First-principles data

Formula & Space group & Functional & VB1–VB2 splitting [eV] \\
\hline
Rb2CaSn2S4 (rubidium calcium tin sulfide) & C2/m, no. 12 & r2SCAN+rVV10 & 1.54 \\
CsCaErBr6 & P312 & r2SCAN+rVV10 & 0.00 \\
Sr2SnSe4 (strontium tin selenide) & P21/m, no. 11 & r2SCAN+rVV10 & 0.26 \\
CsEr2Ag3Te5 (cesium erbium silver telluride) & Cmcm, no. 63 & r2SCAN+rVV10 & 0.09 \\
Na2GaAlTe4 (sodium gallium aluminum telluride) & I-4, no. 82 & r2SCAN+rVV10 & 0.48 \\
Hg3CeSe2F6 & C2/m, no. 12 & r2SCAN+rVV10 & 0.07 \\
CsRb2Bi2Br9 (cesium rubidium bismuth bromide) & P-3m1, no. 164 & r2SCAN+rVV10 & 0.54 \\
SmHoCl3 & C2/m & r2SCAN+rVV10 & 0.16 \\
CdCu2SiTeS3 & Cm, no. 8 & r²SCAN & 0.01 \\
dehydrated natrolite (Al2Na2Si3O10) & C2, no. 5 & r²SCAN & 0.10 \\
KCdAsCl6 & P312 & r2SCAN+rVV10 & 0.67 \\
BaP2 (barium phosphide) & P21/c, no. 14 & r2SCAN+rVV10 & 0.04 \\